NiCoBaAs₂ (I-4m2); r2SCAN meta-GGA; density of states within about 0.2 eV of the Fermi energy 0.582 states/eV per atom; DOS spin polarization near EF 17.84 %; maximum atom-resolved spin moment 1.386 μB
CaZrP2 (R-3m); DFT (PBEsol); density of states within about 0.2 eV of the Fermi energy 0.162 states/eV per atom; mean Fermi speed 6.074 10⁵ m/s; Voigt–Reuss–Hill shear modulus 55.83 GPa; Hill-averaged Young's modulus 138.0 GPa; elastic stiffness c11 159.5 GPa; elastic stiffness c12 42.96 GPa
NiCr₂ (Fd-3m); AM05; density of states within about 0.2 eV of the Fermi energy 0.982 states/eV per atom
BAl₃PSb₃ (R3m); OFR2; density of states within about 0.2 eV of the Fermi energy 0.089 states/eV per atom
NbVCN (P4/nmm); AM05; density of states within about 0.2 eV of the Fermi energy 0.553 states/eV per atom
omega-Nb (P6/mmm), +3% uniaxial strain along [1-100], other dimensions held; WC; density of states within about 0.2 eV of the Fermi energy 0.990 states/eV per atom; mean Fermi speed 4.442 10⁵ m/s; strain energy 11.89 meV/atom; applied uniaxial stress (σ > 0 for tension) 7.216 GPa
AuPtRhZr (Pmmm); vdW-DF-cx; density of states within about 0.2 eV of the Fermi energy 0.130 states/eV per atom
AgCu₂ (P-3m1); DFT (PBEsol) (remark: doubtful); density of states within about 0.2 eV of the Fermi energy 0.337 states/eV per atom
Mg2Cd (C2/c), on the lattice of Mg2Rh; r²SCAN+SOC; density of states within about 0.2 eV of the Fermi energy 0.266 states/eV per atom
Cu (copper), +0.5% biaxial strain in the (110) plane; HSE06 hybrid DFT; density of states within about 0.2 eV of the Fermi energy 0.224 states/eV per atom; mean Fermi speed 14.53 10⁵ m/s
GaV₃O₆ (R3), on the lattice of ScV3O6; DFT-LDA; density of states within about 0.2 eV of the Fermi energy 0.859 states/eV per atom; DOS spin polarization near EF 95.46 %; maximum atom-resolved spin moment 1.883 μB
RuV₃ (Immm), on the lattice of Nb3Ru; r2SCAN meta-GGA; density of states within about 0.2 eV of the Fermi energy 0.837 states/eV per atom; mean Fermi speed 3.164 10⁵ m/s